DFT results

1. GaN, nitrogen-site phosphorus adjacent to gallium-site scandium (P_N–Sc_Ga): HSE06 (0/1+) donor level above the valence band 0.28 eV, (0/1+) donor level below the conduction band 2.92 eV
2. UTeO5 (Pbcm): r²SCAN+rVV10 exfoliation energy without layer relaxation 64.6 meV/Å², basal spacing of the crystal 5.28 Å, shortest distance between atoms in adjacent layers 2.80 Å